Q: What does GGA-PBEsol give for monoclinic PtGe₄Se₂Te₃ (Cm)?
A: The volume is 22.6 Å³/atom.